Calculated properties

SG4 gives a neutral Yb-on-Cu antisite defect (Yb_{Cu}) in monoclinic Yb3Cu4Si4 (No. 12) (33-atom cell) a density of states within about 0.4 eV of the Fermi level of 0.447 states/eV per atom. r2SCAN+rVV10 gives Mo3Al2C (P4132) a density of states within about 0.4 eV of the Fermi level of 0.623 states/eV per atom.